Calculated properties

substrate-free ZrO2 film 6 cation layers thick, cut parallel to the (101) plane of the tetragonal P42/nmc crystal, indexed on a 3.6 × 3.6 × 5.2 Å cell, bare, doped with 1 La for Zr and 1 interstitial H per 45 Å² cell, dopants in the second cation layer by r2SCAN on r2SCAN+rVV10 geometries (remark: not checked against measurements) -> dopant solution energy (H2O and hexagonal La2O3 consumed, monoclinic ZrO2 formed) -0.068 eV per La, change in the vacuum level difference across the slab relative to the undoped slab (surface closer to the dopants minus surface farther away) 0.02 eV
two-atom system of uncharged Nb and Sn in free space, spin-polarized (unrestricted), lowest state found by scalar-relativistic r2SCAN -> ⟨S²⟩ value at R = 0.35 Å 3.76, ⟨S²⟩ value at R = 0.4 Å 3.77, ⟨S²⟩ value at R = 0.45 Å 3.78, ⟨S²⟩ value at R = 0.5 Å 15.77, ⟨S²⟩ value at R = 0.6 Å 0.78, ⟨S²⟩ value at R = 0.7 Å 0.77
amorphous In-Ga-Zn oxide (In:Ga:Zn = 5:1:6), O atom (bonded to 1 In and 3 Zn; 3.26 Å from the defect) at an O vacancy (charge +2; the missing O was bonded to 1 In and 3 Zn; nearest metals Zn at 2.0 Å, In at 2.3 Å, Zn at 2.4 Å, Zn at 2.5 Å and In at 3.6 Å) by DFT-r2SCAN (remark: not checked against measurements; a learned potential made the glass; without the cell's charged background, about 0.2 eV higher per unit of positive charge; with the core hole its sign may differ) -> O 1s binding energy shift without final-state effects, relative to the O average in the defect-free film 0.47 eV, initial-state O 1s core-level binding energy shift relative to the same atom in the defect-free structure 0.15 eV
a-InGaZnO4 (low density, 4.75 g/cc), O atom (neighbours Zn at 1.97 Å (which has 3 O), Zn at 2.04 Å (4 O), In at 2.20 Å (6 O), In at 2.25 Å (6 O); 3.54 Å from the defect) at an O vacancy holding one H (charge 0; as H on metal; the missing O was bonded to 1 In, 1 Ga and 1 Zn; nearest metals In at 1.8 Å, Zn at 2.0 Å, Ga at 2.3 Å, In at 3.7 Å and Zn at 4.1 Å) by DFT-r2SCAN (remark: a learned potential made the glass; this form is never the stable one in HSE06) -> integrated s spin density within the atom's PAW sphere 0.002 electrons, p component of the local spin magnetization in the PAW sphere 0.022 electrons
methylated amorphous SiO2 with 2.8 × 10¹⁴ Si-CH3/cm² and 1.4 × 10¹⁴ OH/cm² (SiOCH model), thiophene adsorbed, A = 1.45 nm² per cell by HSE06-D3(BJ)//r2SCAN+rVV10 (remark: not checked against measurements; one patch of a glass that a learned potential made; the slab may have a lower form) -> molecular E_ads, negative for exothermic adsorption -0.68 eV
monoclinic hafnium dioxide, Y_{Hf}–H_{i} pair, defect charge of 0 by DFT-r2SCAN -> QTAIM charge of a single O atom 3.0 Å away from the defect centre -1.36 e, QTAIM charge of a single O atom 3.1 Å away from the defect centre -1.36 e, QTAIM charge of a single Hf atom 3.1 Å away from the defect centre 2.63 e, QTAIM charge of a single O atom 3.2 Å away from the defect centre -1.32 e, QTAIM charge of a single O atom 3.3 Å away from the defect centre -1.36 e, QTAIM charge of a single O atom 3.5 Å away from the defect centre -1.36 e
hydroxylated α-Al2O3(0001), with 15.3 bridging OH per nm², band of the bend of OH bonded to two Al and Mo (2 modes per cell) at the reacting site after the step O-H* + O-MoF5* → (O)2MoF4* + HF (earlier: MoF6 binds at O-H and loses F as HF), 1.4 nm² cell by DFT-PBEsol (remark: such values missed their lab check in r2SCAN+rVV10; the product may have lower forms; less sure, as it couples to atoms that were held) -> intensity-weighted ⟨ν̃_harm⟩ 676 cm^-1
freestanding (111)-oriented ZrO2 thin film 5 cation layers thick, cut from the ferroelectric orthorhombic Pca2_1 phase, polar c axis, 1 O adsorbed as peroxide per 46 Å² cell on each surface by r2SCAN+rVV10 (remark: not checked against measurements; it may have no barrier to the lower form; only metastable) -> mean bond length of oxygen with 3 cation neighbours on the positively polarised face 2.17 Å, average net atomic charge (Bader) of oxygen with 3 cation neighbors at the polarization's positive face -1.33 e, mean bond length of oxygen with 4 cation neighbours on the positively polarised face 2.20 Å, average net atomic charge (Bader) of oxygen with 4 cation neighbors at the polarization's positive face -1.35 e, mean bond length of peroxide O bound to 2 cations (at the polarization's positive face) 2.25 Å, mean Bader charge of peroxide O bound to 2 cations (at the polarization's positive face) -0.70 e
IrF3⁻ formation by electron attachment to gas-phase IrHF3 with loss of a neutral hydrogen atom by ωB97M-V//ωB97X-D3(BJ) (remark: not checked against measurements; a ground state's spin is unsure) -> 0 K thermochemical limit for the reaction -0.49 eV
moly disilicide (I4/mmm), Sn_Si at the (110) stacking fault, one half-crystal displaced by 1/4[1-11] relative to the other by PBEsol on r2SCAN geometries (remark: not checked against measurements) -> segregation energy at the site closest to the fault plane (negative = bound) 0.140 eV, E_seg at the most stable site near the fault, negative for binding -0.013 eV
surface reaction CNH2* → CNH* + H* on the Si-terminated MnP-type RhSi(011) surface (axes b < a < c) by r2SCAN+rVV10//rev-vdW-DF2 (remark: not checked against measurements) -> reaction energy with each species adsorbed separately 0.01 eV
gas-phase reaction BiMe3 → BiMe2 + Me by a collision-limit estimate on CCSD(T)//PBE0-D3(BJ) (remark: not checked against measurements) -> upper bound on log10(k∞/s⁻¹) at 200 °C -5.4, upper bound on log10(k∞/s⁻¹) at 300 °C -1.2, upper bound on log10(k∞/s⁻¹) at 400 °C 1.6
an extra In atom in amorphous Al3O3N, mean over cells' lowest sites by r2SCAN+rVV10 on r2SCAN geometries (remark: not checked against measurements; a learned potential made the glass) -> ε(+/3+) − Ev 1.64 eV
gas-phase fragmentation of WCl2(NH2)⁺ to Cl⁺ and neutral WCl(NH2) by ωB97M-V//ωB97X-D3(BJ) (remark: not checked against measurements; a ground state's spin is unsure) -> dissociation energy (T = 0 K) 9.93 eV
NbNiGe (Pnma), r2SCAN-optimized geometry with lattice parameters b < a < c by DFT-PBEsol -> areal ballistic conductance for transport normal to the (001) plane 0.358 ×10¹⁵ S/m², areal ballistic conductance for transport normal to the (100) plane 0.492 ×10¹⁵ S/m², areal ballistic conductance for transport normal to the (010) plane 0.304 ×10¹⁵ S/m², areal ballistic conductance for transport normal to the (110) plane 0.349 ×10¹⁵ S/m², areal ballistic conductance for transport normal to the (101) plane 0.447 ×10¹⁵ S/m², areal ballistic conductance for transport normal to the (011) plane 0.332 ×10¹⁵ S/m²
a-Si2N2O, reaction Si-O + H2 → Si-H + H-O of one molecule with one Si-O bond, for one 1.64 Å Si–O bond selected for low transition-state energy, attacked Si coordinated by 1 O and 3 N, leaving O by 2 Si, Si–O–Si angle 115° by r2SCAN+rVV10 (remark: a learned potential made the glass) -> zero-point energy correction to the pre-reaction complex energy (relative to the free gas and the empty glass) 0.12 eV
substitutional fluorine impurity (F_O) in an amorphous oxide of In and Zn in the atomic ratio 1:5, 4-fold O site, pre-defect Zn–O distances 1.95/1.96/1.96/2.01 Å by DD-PBE0 (remark: a learned potential made the glass; not checked against measurements; one site in one model; includes a lasting rearrangement of the glass) -> Ec − ε(−/+) -1.05 eV
two-atom system of uncharged Ru and Pt in free space, zero of energy at infinitely separated atoms, lowest electronic state obtained by scalar-relativistic MP2 (remark: not checked against measurements; lacks spin-orbit coupling, which matters here) -> E_int at R = 2 Å -2.598 eV
c-elemental silicon, In_{Si}–V_{Si} pair, net magnetization 2 μB (q = -1), 1 μB (q = -2) by HSE06 + one-dimensional multiphonon theory (remark: it has rearranged away from the named sites; the spin is unsure; such values missed their lab check badly, and real capture can be far faster) -> σn (direct multiphonon, 300 K, q = -1) 1.5e-17 cm², σn (direct multiphonon, 150 K, q = -1) 7.4e-18 cm², σn (direct multiphonon, 450 K, q = -1) 1.8e-17 cm², direct multiphonon electron capture coefficient at 300 K for the defect in charge state -1 3.1e-10 cm³/s, Eσ for electron capture near 300 K, initial charge state q = -1 0.02 eV
the reaction CH3C(CH3)(O)NC(CH3)N* → CH3C(CH3)O* + CH3C(N)N* on Cu(111) by r2SCAN+rVV10//rev-vdW-DF2 (remark: the same calculation in rev-vdW-DF2 missed its lab check; the top lies below the separated reactants or products) -> forward barrier Ea,fwd, referenced to the adsorbed reactant 0.95 eV
an O vacancy near the interface of amorphous Al2O3 on β-Ga2O3(-201), 1.1 Å into the amorphous Al2O3 from interface 1 by DFT-r2SCAN (remark: one site in one model; a metastable level in HSE06; a lower structure may be missing; the same calculation in HSE06 missed its lab check) -> (+2/+1) charge transition level above the VBM of β-Ga2O3 2.87 eV
H_i in an m-HfO2(001) stack with TaC(001) electrodes on both sides, 1.9 Å from the outermost electrode layer at interface 1, areal density 7.5×10¹³ cm⁻² by DFT-r2SCAN (remark: one site in one model; only its sign was checked against measurements) -> Δφbn (positive if EWF rises) 0.13 eV
Ta in place of one Si atom in the top plane of the Si-terminated IrSi(011) surface, axes b < a < c by r2SCAN+rVV10 on rescaled rev-vdW-DF2 geometries (remark: the same calculation in rev-vdW-DF2 missed its lab check on pure metals) -> E_sub (Ta replacing Si, solid Ta and Si as references) 1.42 eV
B- and P-doped silica glass with B:P:Si = 3:2:14 (simulated as Si28B6P4O75), reaction Si-O + H2 → Si-H + H-O of one molecule with one Si-O bond, for one representative 1.62 Å Si–O bond, attacked Si coordinated by 4 O, leaving O by 2 Si, Si–O–Si angle 143° by r2SCAN+rVV10 (remark: the glass is a bond-switching model) -> calculated Eg (Γ point, unreacted cell without the molecule) 5.71 eV, calculated Eg(Γ) of the cell in the reactant complex 5.78 eV, calculated Γ–Γ gap of the periodic cell in the product configuration 5.75 eV
gas-phase reaction B(OiPr)3 + NH3 → B(NH2)(OiPr)2 + iPrOH by transition-state theory on PBE0-D3(BJ) (remark: not checked against measurements; the barrier from the reactants' complex may be much higher) -> log10 of the pseudo-first-order rate coefficient (s⁻¹) at 200 °C under 100 Pa of the co-reactant -9.0, log10 of the pseudo-first-order rate coefficient (s⁻¹) at 300 °C under 100 Pa of the co-reactant -7.1, log10 of the pseudo-first-order rate coefficient (s⁻¹) at 400 °C under 100 Pa of the co-reactant -5.7
4H-SiC (P63mc), interstitial C next to interstitial H, 4H polytype, charge 0, Cs symmetry, local vibrational mode: the 3rd highest of 7, shared by the defect's C and H by HSE06 at r2SCAN's lattice -> harmonic vibrational wavenumber 1416 cm^-1
gaseous FeOF2⁺, quartet, cation of: difluorooxoiron by r2SCAN-D4//ωB97X-D3(BJ) (remark: a ground state's spin is unsure) -> sextet–quartet electronic energy gap, E(sextet) − E(quartet) 0.44 eV
clean Si(001)-2×1 with its outermost two layers replaced by Ge, neutral In atom on Si's site, A = 2.36 nm² per surface cell by r2SCAN+rVV10 (remark: includes a rearrangement of the surface) -> mean length of the In atom's bonds to the host (in the third atomic layer (under a dimer row)) 2.78 Å, mean length of the In atom's bonds to the host (in the fourth atomic layer (under a dimer row)) 2.62 Å
β-Si3N4 (P63/m), Ge on Si's site next to O on N's site, charge 0, spin 1/2, on the N site with 3 Si at a mean 1.73 Å, about Cs symmetry, nucleus: N with 2 Si at 1.72 Å and 1 Ge at 1.86 Å, 1.86 Å from the atom with the most spin, mean of 2 alike by r2SCAN on HSE06 geometries (remark: this charge is never the stable one) -> e²Qq/h (¹⁴N) -2.38 MHz, spin density integrated over the atom's Voronoi cell 0.082 electrons
gas-phase reaction Hf(MeCp)2(CH3)2 + cyclo[CH2SiH2CH2SiH2] → Hf(CH2SiH2CH2SiH2CH3)(MeCp)2(CH3), second reactant: a molecular model of a carbosilane ring of two Si; surface modeled: a low-k organosilicate by ωB97X-D3(BJ) -> second reactant's reacting Si–C bond length 1.89 Å, Si-C Mayer BO (reacting bond, reactant 2) 1.03, Hirshfeld stockholder charge on the Si atom where the second reactant reacts 0.34 e
V_O + N near the interface of a-HfO2 on a-InGa3Zn2O8, z = 0.7 Å into amorphous InGa3Zn2O8, with z = 0 at interface 1 by DFT-r2SCAN (remark: one site in one model; a metastable level in HSE06; the glass itself may hold the carrier; the same calculation in HSE06 missed its lab check) -> (0/-1) charge transition level above the a-InGa3Zn2O8 VBM 1.62 eV
otherwise clean GaN(10-10), with one Al atom in the nearest like top site that isn't bonded to the site, reaction H* + H* → H2(g) (recombinative desorption) at two bonded surface atoms (Ga-H and N-H), 1.32 nm² cell by RPBE//r2SCAN+rVV10 (remark: not checked against measurements) -> energy change of reaction, final state = separated products 1.58 eV, reaction energy, final state = products on the surface before desorption 1.62 eV, E_des (product) -0.04 eV